GGA-PBEsol run on A15 SnTa3, Cd_Sn, 12.5% Cd finished: density of electronic states g(E) within roughly 0.4 eV on either side of the Fermi level = 1.044 states/eV per atom
rVV10 run on V4Se3S5 (space group Cm) finished: density of electronic states g(E) within roughly 0.4 eV on either side of the Fermi level = 0.646 states/eV per atom, DOS spin polarization near E_F = 14.44 %, maximum atom-resolved spin moment = 0.792 μ_B, excess enthalpy over a mechanical mixture of P-3m1 VSe2 and P-3m1 VS2 = -2.470 meV atom⁻¹
GGA-PBEsol run on TiHf2SiC4(11-20) surface (space group P3m1), 6.8 Å film finished: ionisation energy = 3.59 eV
HSE06 hybrid DFT run on Ta4Cr, (100) film, about 7 Å thick ({210} on the underlying cubic axes), with V for the outermost Ta (remark: doubtful) finished: vacuum work function = 3.74 eV
HSE06 hybrid DFT run on PbTe2(001) surface (space group Pnnm), 11.8 Å film (remark: doubtful: it includes the strain energy of another functional's geometry) finished: surface energy γ = 0.21 J/m²
HISS run on Ir6TiMg5(001) surface (space group Immm), 13.0 Å film finished: vacuum work function = 4.13 eV
HSE06 hybrid DFT run on GaCoSc2 (space group Fm-3m), neutral Sc_Ga, 32-atom cell (remark: not the ground state) finished: density of electronic states g(E) within roughly 0.4 eV on either side of the Fermi level = 0.407 states/eV per atom, DOS spin polarization near E_F = 1.87 %, net spin magnetisation per cell = 7.481 μ_B, maximum atom-resolved spin moment = 1.864 μ_B
GGA-PBEsol run on B2 CoSi, Nb_Co, 1 in 16 (remark: doubtful) finished: substitutional energy = 1.06 eV